Computed values

formula  space group  system  method  remark  result
bare zinc-blende ZnS(110)  -  surface Zn atom (bonded to 3 S, and to O of the adsorbate; 0.3 Å below the adsorbate-free surface's top heavy atom) beside intact adsorbed acetic acid, coverage 0.82 per nm²  r2SCAN on r2SCAN+rVV10 geometries  -  Q_Bader of Zn (ground state) 1.03 e; Bader charge of Zn with the core hole (hole charge included) 1.54 e
amorphous ternary oxide containing indium and gallium in a mole ratio of 1 to 1  -  Ga atom (bonded to 4 O at 1.79 to 1.94 Å), defect-free, quenched sample 6  r2SCAN  such values missed their lab check; a learned potential made the glass  ⁷¹Ga quadrupolar coupling constant C_Q -27.6 MHz; EFG asymmetry parameter η 0.31
the fifth transition state in the aqueous cleavage of the Si-N bond of Si(NHSiH3)(NH2)2-NH2 (a cluster model of silicon nitride) by HF with H3PO4  -  3 further explicit waters, etchant at 1 mol/L, its parts already together, associative path; at this point: Si-N breaks  ωB97M-V/SMD//B3LYP-D4  -  bond order (Wiberg) of the Si–N linkage to the departing fragment 0.04; IAO net charge q(Si) of the central atom 1.90 e; leaving N atom charge (IAO) -0.88 e
aqueous cleavage of the Si-O bond of SiF-O at a bridgehead of the cage Si(OSiH2O)3SiH (a cluster model of SiO2) by HF  -  3 further explicit waters, etchant at 1 mol/L, associative path  ωB97M-V/SMD//B3LYP-D4  this method missed its lab check  electronic energy ΔE of the prereaction complex referenced to the free reactants -16.6 kJ/mol; ΔE_elec of TS1 (Si–F formation, H transfer) vs. separated reactants -1.3 kJ/mol; electronic energy ΔE of the first intermediate (an adduct) with the separated reactants as zero -29.7 kJ/mol; TS2 electronic energy (H transfer, vs. free reactants) -18.4 kJ/mol; INT2 (adduct) electronic energy relative to infinitely separated reactants -20.9 kJ/mol; electronic energy of TS3 (Si-O bond cleavage) relative to the separated reactants -20.9 kJ/mol
amorphous ternary oxide containing indium and zinc in a mole ratio of 1 to 2  -  O atom (bonded to 1 In and 3 Zn; 3.14 Å from the defect) at an O vacancy (charge 0; the missing O was bonded to 4 Zn; nearest metals Zn at 1.6 Å, Zn at 1.7 Å, Zn at 1.8 Å, Zn at 2.4 Å and Zn at 3.4 Å)  LAK on r2SCAN geometries  such values missed their lab check; a learned potential made the glass  ¹⁷O quadrupolar coupling constant C_Q -1.47 MHz
silicon carbodiimide nitride (Si₂CN₄)  Aea2, no. 41  point defect La_Si  r2SCAN  a lower state may be missing  unpaired electron count at charge -3 0.0
aqueous conversion of [Ti(C2O4)2(OH)(H2O)]⁻ (distorted octahedral, singlet, ligand bound by 4 carboxyl O) to [Ti(C2HO4)(C2O4)(OH)2]⁻ (octahedral, singlet, ligand bound by 4 carboxyl O, protonated at carboxyl O)  -  balanced by liquid water; ligand, in any protonation state: oxalate  LC-ωPBE-D3(BJ)/SMD//B3LYP-D4 with no outer waters  not checked against measurements  standard Gibbs free energy change at 25 °C 12.5 kJ/mol
aqueous OH⁻ attack on the Si-H bond of the silicon native oxide model cluster Si(OSiH₃)₂(SiH₃)-H in the presence of N(CH₃)₄⁺  -  3 further explicit waters, etchant at 1 mol/L, its parts already together, associative path  r2SCAN-D4/SMD//B3LYP-D4  this method missed its lab check  ΔG(separated reactants → reactant complex) at 25 °C 26.0 kJ/mol; ΔG‡(TS1) vs. separated reactants (Si–O formation + H transfer, 25 °C) 30.5 kJ/mol; free-energy difference at 25 °C (first intermediate, an adduct, minus separated reactants) -6.7 kJ/mol; ΔG of TS2 vs. separated reactants (Si–H cleavage, 25 °C) 11.4 kJ/mol; relative Gibbs energy ΔG of INT2 (bond cleaved, incoming group bound to the central atom, 25 °C, separated reactants as zero) -5.2 kJ/mol; ΔG of the product complex vs. separated reactants (25 °C) -114.8 kJ/mol
W(110)/a-SiO₂/W(110) stack with 1.8 extra O atoms per nm²  -  O atom (bonded to 1 Si at 1.60 Å and 1 Al at 1.72 Å with an angle of 123°; bonded to the added Al; 4.2 Å into the amorphous SiO2 from the electrode's outer plane) at Al on Si's site (3.0 Å into the amorphous SiO2 from the electrode's outer plane) in a stack  r2SCAN ΔSCF  atoms' shifts narrowly missed their lab check; one small model of the interface; the stack has a lower, rebuilt form; includes a wider rearrangement of the stack  change in the same atom's O 1s binding energy on introducing the defect -1.44 eV
oxygen vacancy (V_O) close to the interface between amorphous HfO₂ and amorphous InGaZnO₄  -  6.7 Å into the amorphous InGaZnO4 from interface 2, total charge +1, reaction: H in the O vacancy → the vacancy + H on a nearby anion  HISS  one path at one site in one model; a route with other bond changes is lower; not checked against measurements  forward reaction barrier 1.82 eV; activation energy for the reverse reaction, E_a,r 0.99 eV
2×1-reconstructed clean Ge(001)  -  reaction AsH2C(CH3)3(g) → AsHC(CH3)3* + H* (dissociative adsorption; AsHC(CH3)3 goes to the Ge atom and H to the Sn atom) at the two atoms of one dimer (bare Ge and bare Sn), 2.56 nm² cell  r2SCAN+rVV10  not checked against measurements  adsorption energy of the reactant before it reacts (negative values mean binding) -1.36 eV; reaction energy with the separated reactants as the zero of energy, to the product -1.49 eV
bond scission in Ru(PF₃)₅* to give Ru(PF₃)₄* and PF₃* on Ru(0001) with a pre-existing NH adlayer of density 5.7 nm⁻²  -  1.59 nm² cell  harmonic transition-state theory on r2SCAN+rVV10//rev-vdW-DF2  the same calculation in rev-vdW-DF2 missed its lab check on clean surfaces' barriers; only an estimate, as no saddle converged; may be too fast, as any rise to the separated fragments isn't counted  log10 of the forward rate coefficient in s⁻¹ at 200 °C 0.8; log10 of the forward rate coefficient in s⁻¹ at 300 °C 3.1; log10 of the forward rate coefficient in s⁻¹ at 400 °C 4.7; log10 of the reactive sticking coefficient at 300 °C, neglecting site blocking by the layer -8.0
transition state of the gas-phase reaction Ru(cyclo[CHCHCHCHN])(EtCp) + Si(NH2)4 → Ru(cyclo[CHCHCHCHN])(NH2) + Si(NH2)3(cyclo[C(CH2CH3)CHCHCHCH])  -  singlet path, step 1 of 2; second reactant: a molecular model of an amino group; surface modeled: silicon nitride  ωB97X-D3(BJ)  -  length of the Ru–C bond that is cleaved in the reaction 2.09 Å; Mayer bond order for the ruthenium–carbon bond that undergoes cleavage in the reaction 1.68; length of the Si–N bond that is cleaved in the reaction 1.84 Å; Mayer bond order for the silicon–nitrogen bond that undergoes cleavage in the reaction 0.84; d(Ru–N) for the bond formed by the reaction 2.10 Å; ruthenium-nitrogen bond order from Mayer analysis for the bond that the reaction forms 0.53
amorphous phase of In-Ga-Zn-O with 1:1:2 cation stoichiometry  -  O atom (neighbours Ga at 1.76 Å (which has 3 O), Zn at 1.97 Å (4 O), Zn at 2.02 Å (5 O); 2.72 Å from the defect) at an O vacancy holding one H (charge +1; as H on metal; the missing O was bonded to 2 Ga and 1 Zn; nearest metals Ga at 1.7 Å, Zn at 2.1 Å, Ga at 2.4 Å, Zn at 3.5 Å and Zn at 3.6 Å)  LAK on r2SCAN geometries  such values missed their lab check; a learned potential made the glass  ¹⁷O quadrupolar coupling constant C_Q -4.00 MHz; EFG asymmetry parameter η 0.22
hydroxyl-terminated wurtzite ZnO(0001) with bridging OH at a surface density of 5.6 nm⁻²  -  F atom (in ClF2; bonded to Cl, and to Zn of the surface) of reacted ClF3 (split into ClF2 (on O and Zn) and F (on Zn)), coverage 0.92 per nm²  r2SCAN on r2SCAN+rVV10 geometries  the slab has an unscreened polarization field; other products may be lower; less sure, as electrons probably drifted into a level that the hole pulls down  Bader charge of F with the core hole (hole charge included) -0.01 e; increase in the adsorbate's Bader electron population with the core hole (an overestimate of the charge transfer) 0.30
ZnInGaO4  R3m  B on Ga's site, ordered model, charge +2, B relaxed off the site, no free-carrier scattering, 1e20 defects/cm³  r2SCAN + T-matrix and Boltzmann transport  this method missed its lab check on dopants that give free carriers; the defect's scattering is probably a little low; the real, disordered material conducts heat much less well  mean phonon-defect scattering rate τ⁻¹ at 0.5 THz from the force-constant perturbation V_K alone 0.084 ns⁻¹; mean phonon-defect scattering rate τ⁻¹ at 2 THz from the force-constant perturbation V_K alone 51 ns⁻¹
amorphous ternary oxide containing indium and gallium in a mole ratio of 1 to 5  -  Ga atom (neighbours O at 1.86, 1.89, 1.92 and 2.04 Å; H at 1.82 Å; nearest metal Ga at 3.05 Å; 1.82 Å from the defect) at an O vacancy holding one H (charge -1; as H on metal; the missing O was bonded to 3 Ga; nearest metals Ga at 1.9 Å, Ga at 2.1 Å, Ga at 2.2 Å, Ga at 3.2 Å and Ga at 3.3 Å)  LAK ΔSCF on r2SCAN geometries  not checked against measurements; a learned potential made the glass; metals trap two of the electrons, and in HSE06 such forms are almost never as stable as charge +1; without the cell's charged background, about 0.2 eV higher per unit of positive charge  ΔBE(Ga 2p) relative to the Ga mean in the defect-free film -0.37 eV
isolated Co atom dissolved in a-SiOₓ of composition x = 1.75  -  mean over cells' lowest sites  r2SCAN+rVV10 on r2SCAN geometries  not checked against measurements; the glass is a bond-switching model  (+2/+1) defect level above the top of the valence band 0.42 eV; (+1/0) defect level above the top of the valence band 2.28 eV; (0/−1) defect level above the top of the valence band 3.36 eV
elemental tantalum (Ta)  Im3̄m, no. 229  Cu substituting for Ta at the (112) coherent twin boundary, after sliding sideways from the ideal structure  RPBE on r2SCAN geometries  not checked against measurements; the reference site may not be converged  E_seg at the site nearest the fault plane, negative for binding -0.041 eV; segregation energy at the lowest-energy site near the fault (negative = bound) -0.054 eV
amorphous ternary oxide containing indium and gallium in a mole ratio of 1 to 2  -  O atom (bonded to 3 In and 1 Ga; 3.69 Å from the defect) at interstitial H (charge +1; as a hydroxyl; nearest metals Ga at 2.3 Å, In at 2.4 Å, In at 2.6 Å, Ga at 2.7 Å and In at 2.9 Å)  LAK on r2SCAN geometries  such values missed their lab check; a learned potential made the glass  ¹⁷O quadrupolar coupling constant C_Q 1.21 MHz
Al2O3 on Si(001)  -  Al atom (bonded to 3 O at 1.73 to 1.84 Å and 1 Al at 2.46 Å; 1.6 Å from the defect's centre; 7.2 Å into the amorphous Al2O3 from the other interface) at an O vacancy (charge 0; 6.7 Å into the amorphous Al2O3 from the interface) in a stack  HSE06 ΔSCF  atoms' shifts narrowly missed their lab check; one small model of the interface; includes a wider rearrangement of the stack; the frozen core made Al's shifts 12% off in test molecules  Al 2p CLS vs. mean BE inside defect-free a-Al₂O₃ -1.56 eV
third intermediate in the aqueous cleavage of the Ge-O bond of Ge(OH)F2-OSiH3 (a cluster model of SiGe's oxide) by HF  -  3 further explicit waters, etchant at 1 mol/L, associative path; at this point: adduct  ωB97M-V/SMD//B3LYP-D4  -  bond order (Wiberg) of the Ge–O linkage to the departing fragment 0.37; IAO net charge q(Ge) of the central atom 1.83 e; leaving O atom charge (IAO) -0.82 e
thermal ALD of Ni2Al3 on Al-terminated Ni2Al3(10-11) from Ni(PF3)4, then Al(C2H5)3  -  doses: 10 Pa for 2 s then 100 Pa for 10 s, with 5 s purges  a mean-field microkinetic model on r2SCAN+rVV10//rev-vdW-DF2 (worse than guessing on published processes)  this model missed its lab check; the cycles deposit an excess of the co-reactant's metal, with solid C favoured; the co-reactant alone keeps depositing its own metal; not yet steady  net Al GPC at 300 °C 3.7 atoms/nm²; net Ni GPC at 300 °C 0.00 atoms/nm²; net Al GPC at 400 °C 15 atoms/nm²; net Ni GPC at 400 °C 0.00 atoms/nm²
clean Rh(111)  -  ordered monolayer of the thiol C11H22S (R-SH → RS* + ½ H2, R = undec-10-enyl)  rev-vdW-DF2  not checked against measurements; a small difference, which magnifies errors  differential reaction energy per molecule from 4.02 to 4.60 molecules/nm² (negative = favorable) -2.4 eV; differential reaction energy per molecule from 4.60 to 5.36 molecules/nm² (negative = favorable) -1.7 eV
the reaction Rh(CH2CHCH2)(CO)2* → Rh(CO)2* + CH2CHCH2* on Si-terminated MnP-type RhSi(011) (axes b < a < c) precovered with 12.6 Si per nm²  -  1.58 nm² cell  rev-vdW-DF2  this method missed its lab check on clean surfaces' barriers; an adsorbed state may be short-lived; the search may have missed a lower arrangement of the layer  transition-state energy relative to the adsorbed reactant 0.28 eV
gaseous Mo(CO)4(PMe3)  -  name: tetracarbonyl(trimethylphosphine)molybdenum  binary-encounter-Bethe (BEB) theory on G0W0 levels//ωB97X-D3(BJ)  not checked against measurements  electron-impact total ionization cross section (TICS) at 8 eV 0.330 Å²; electron-impact total ionization cross section (TICS) at 10 eV 1.59 Å²; electron-impact total ionization cross section (TICS) at 12 eV 2.99 Å²; electron-impact total ionization cross section (TICS) at 15 eV 5.50 Å²; electron-impact total ionization cross section (TICS) at 20 eV 12.3 Å²; electron-impact total ionization cross section (TICS) at 30 eV 22.1 Å²
polar Pca2₁ phase of HfO₂ with 3.12 cat.% Sr and 6.25 cat.% Nb  -  stress-free, one quasi-random Hf29Nb2SrO64 cell, uniform polarization reversal with the polar and spacer layers swapping roles  r2SCAN+rVV10  another path to the same state is lower  V_TS per cation 35.37 Å^3; calculated electronic band gap (at the transition state) 3.9 eV
zircon-type hafnium(IV) silicate  -  point defect Co_Hf, charge -1, spin 2, about C2v symmetry, nucleus: Si with 4 O at 1.63 to 1.64 Å, 3.61 Å from the atom with the most spin, mean of 2 alike  DD-PBE0 on HSE06 geometries  -  Voronoi atomic spin population ρ 0.006 electrons
reactant complex of the gas-phase reaction HfCl4 + Si(OH)3(Si(OH)3) → Hf(Si(OH)3)Cl3 + SiCl(OH)3  -  singlet; second reactant: a molecular model of an oxygen vacancy, which is an Si-Si bond; surface modeled: silica  ωB97M-V//ωB97X-D3(BJ)  not checked against measurements  relative enthalpy at 298 K (vs. separated reactants) -138.9 kJ/mol
clean W(110)  -  intact adsorbed Sn(NMe2)4, coverage 0.88 per nm²  r2SCAN on r2SCAN+rVV10 geometries  at best metastable, as a reacted form is lower  WF after adsorption 3.91 eV
NH₂/OH/NH-terminated a-Si₂N₂O (1.7, 3.4 and 3.4 groups/nm², respectively)  -  etch step (*N)(*O)2SiF + HF(g) → (*O)2SiF2 + *NH (HF breaking the Si-N back bond), at the Si that starts bonded to F at 1.59, O at 1.62, O at 1.62 and N at 1.70 Å, whose 1.70 Å bond breaks, 1.18 nm² cell  transition-state theory on r2SCAN+rVV10  this method missed its lab check on barriers; its edge-sharing tetrahedra may be unusually reactive; one patch of a glass that a learned potential made; one site of one small amorphous model; the surface is metastable, as it has a lower form  log base 10 of the number of barrier crossings per second per open site from the gas at 250 °C and 1 Torr -3.2; log base 10 of the number of barrier crossings per second per open site from the gas at 600 °C and 1 Torr -0.8; log10 of the forward rate constant (s⁻¹) at 25 °C, starting from the adsorbed reactant -10.9; log10 of the forward rate constant (s⁻¹) at 250 °C, starting from the adsorbed reactant -0.7; log10 of the forward rate constant (s⁻¹) at 600 °C, starting from the adsorbed reactant 4.8
amorphous-phase GeSe₂  -  reaction Ge-Se + HCl → Ge-Cl + H-Se of one molecule with one Ge-Se bond, at one 2.44 Å bond picked for a low transition state, with the attacked Ge bonded to 2 Se, and the leaving Se to 2 Ge at an angle of 94° to the bond, before the molecule comes  r2SCAN+rVV10  a learned potential made the glass  Bader charge on Ge at the site of attack 0.70 e; Bader charge on the leaving Se atom -0.53 e